First-principles data

Q: What does r2SCAN+rVV10 give for the reaction SiH2Cl* → SiH2* + Cl* (decomposition of an adsorbed fragment; the group's Cl moves to a surface Si atom that is three or more bonds from its site, and its Si atom bonds to a surface Si atom that is two bonds from its site) at the two atoms of one dimer (Si-SiH2Cl and Si-Cl) on otherwise bare Si(001)-(2×1) strained +1.5% in plane (surface cell area 2.44 nm²) (remark: a bare dimer is flat rather than buckled in some state; on this stretched face a flat dimer may be lower; the path was followed in a higher electronic state)?
A: The ΔE_ZPE of the reaction is 0.00 eV.

Task: estimate the r2SCAN+rVV10 result for the reaction SiH3(g) + Cl* → SiH3Cl(g) (abstraction by a radical) at a surface Ge atom next to Si on (2×1) phase of Cl-covered Si(001) (surface cell area 2.36 nm²).
Answer: ZPE contribution to the overall reaction energy, with reactants and products both at infinite separation 0.10 eV

Q: What does r2SCAN+rVV10 give for the etch step *Hf + *NH2 + HI(g) → *Hf-I + NH3(g) (HI turning NH2 into NH3) on aminated (001) monoclinic HfO2 covered by 3.8 bridging NH2 and 3.8 bridging OH per square nanometre (surface unit cell of 1.06 nm²) (remark: the surface is metastable, as it has a lower form)?
A: The ZPE(separated products) − ZPE(separated reactants) is 0.06 eV.

Q: What does r2SCAN+rVV10 give for the reaction In-O + HF → In-F + H-O of one molecule with one In-O bond in amorphous phase of In2O3 (for one 2.24 Å bond chosen for a low-energy transition state, attacked In bonded to 5 O, leaving O bonded to 4 In at 97°, 101° and 135° to that bond) (remark: a learned potential made the glass; other bonds change too; the molecule falls apart with no barrier)?
A: The zero-point vibrational energy correction to the reaction energy (isolated molecule and bare glass as reactants) is 0.13 eV.